First-principles data

We ran PBE on neutral germanium on the silicon site (site 4 of 5) in SiGe (Cm, No. 8) (simulation box of 30 atoms) and found that its average outward movement of the atoms coordinating the defect site is 0.044 Å and its largest displacement magnitude among host-lattice atoms is 0.045 Å.
We ran PBEsol on neutral antimony on the magnesium site (site 5 of 7) in SnMg14Sb (Amm2, No. 38) (simulation box of 32 atoms) and found that its average outward movement of the atoms coordinating the defect site is 0.026 Å and its largest displacement magnitude among host-lattice atoms is 0.202 Å.
When a neutral manganese vacancy defect in MnMgO3 ilmenite (simulation box of 40 atoms) is calculated with PBEsol, the average outward movement of the atoms coordinating the defect site is 0.190 Å and the largest displacement magnitude among host-lattice atoms is 0.229 Å.
When a neutral Ga-on-Sc antisite in ScTaPt2Ga2 (Pmc21) (24-atom cell) is calculated with r²SCAN, the average outward movement of the atoms coordinating the defect site is -0.037 Å and the largest displacement magnitude among host-lattice atoms is 0.405 Å.
When a neutral aluminum vacancy defect (site 1 of 3) in Al3InZn2O8 (P1, No. 1) (simulation box of 28 atoms) is calculated with PBE, the average outward movement of the atoms coordinating the defect site is 0.187 Å and the largest displacement magnitude among host-lattice atoms is 0.418 Å.
We ran r²SCAN on a neutral scandium vacancy defect (site 2 of 3) in AlScN2 (Cm, No. 8) (simulation box of 36 atoms) and found that its average outward movement of the atoms coordinating the defect site is 0.068 Å and its largest displacement magnitude among host-lattice atoms is 0.193 Å.
We ran r²SCAN on a neutral selenium vacancy defect in Cd2TeSe (P-4m2, No. 115) (simulation box of 32 atoms) and found that its average outward movement of the atoms coordinating the defect site is 0.015 Å and its largest displacement magnitude among host-lattice atoms is 0.768 Å.
When a neutral aluminum vacancy defect in AlGaNAs (P3m1, No. 156) (simulation box of 36 atoms) is calculated with PBEsol, the average outward movement of the atoms coordinating the defect site is 0.507 Å and the largest displacement magnitude among host-lattice atoms is 0.510 Å.